Task: estimate the vdW-DF-C09 result for Ag1 S2 Te1 [No. 31] (at p = 1 GPa).
Answer: density of states within about 0.2 eV of the Fermi energy 0.222 states/eV per atom

Q: What does LDA give for F1 N2 Rb2 [No. 12]?
A: The density of states within about 0.2 eV of the Fermi energy is 0.436 states/eV per atom.

Q: What does PBEsol give for Hf1 Ni6 Sb1 [No. 123]?
A: The density of states within about 0.2 eV of the Fermi energy is 0.474 states/eV per atom.

Q: What does r2SCAN+rVV10 give for Hf1 Pt2 Se5 Te1 [No. 156]?
A: The density of states within about 0.2 eV of the Fermi energy is 0.105 states/eV per atom, the Hill shear modulus is 26.57 GPa, the E_Hill is 65.09 GPa, the C11 is 141.6 GPa, the C12 is 38.20 GPa and the C13 is 20.67 GPa.

Task: estimate the r²SCAN result for Co7 Ir1 [No. 225].
Answer: density of states within about 0.2 eV of the Fermi energy 0.700 states/eV per atom, spin polarisation near the Fermi level -55.74 % and largest local spin magnetic moment μ_spin 1.968 Bohr magnetons

Q: What does HSE06 give for ordered Hg0.6Cd0.4Se [No. 166] (remark: doubtful)?
A: The density of states within about 0.2 eV of the Fermi energy is 0.324 states/eV per atom.

Task: estimate the r²SCAN result for Mo5RhPt2 [P3m1] (on the lattice of Ru5RhPt2).
Answer: density of states within about 0.2 eV of the Fermi energy 0.819 states/eV per atom

Task: estimate the HSE06 result for Cu1 Mo1 Ru1 W1 [No. 25].
Answer: density of states within about 0.2 eV of the Fermi energy 0.514 states/eV per atom and mean Fermi speed 5.725 10⁵ m/s